Simulation summary

r²SCAN+rVV10 run on Si3Ge(112) (P-4m2) [diamond structure (110)]/ZnGeAs2(110) (I-42d) junction finished: ideal work of adhesion = 2.36 J m⁻², closest approach of atoms across the junction = 2.36 Å, potential energy step across the interfacial dipole layer = 0.12 eV
r²SCAN+rVV10 run on GeTe(111) (Fm-3m)/BaSnF6(11-20) (R-3) junction finished: ideal work of separation (W_sep) = 0.21 J m⁻², d_min (film–substrate) = 2.78 Å, dipole potential step across the interface = 0.01 eV